Simulation summary

[r2SCAN] Pt3In5Sn (C2/c, No. 15): number of 5d electrons per platinum atom in filled states = 9.0, barycentre of the filled part of the Pt 5d band referenced to the Fermi energy = -3.61 eV, number of 5s electrons per indium atom in filled states = 1.1, barycentre of the filled part of the In 5s band referenced to the Fermi energy = -5.99 eV, number of 5p electrons per indium atom in filled states = 1.9, barycentre of the filled part of the In 5p band referenced to the Fermi energy = -3.70 eV
[r2SCAN] V4Cr3Co (Pmmm, No. 47): bulk modulus = 135 GPa
[r2SCAN] Pd3Au2Sn (Cmmm, No. 65): Drude plasma frequency = 5.25 eV, rms band velocity at the Fermi level = 7.54 ×10⁵ m/s, ρ_0 × λ = 14.2 ×10⁻¹⁶ Ω m², smallest intraband plasma frequency = 4.69 eV, highest plasma frequency ω_p in any direction = 5.90 eV, resistivity–mean free path product along the best axis = 11.1 ×10⁻¹⁶ Ω m²
[r2SCAN] Sc2Ru2In (Immm): density of states at the Fermi level = 0.48 per eV per atom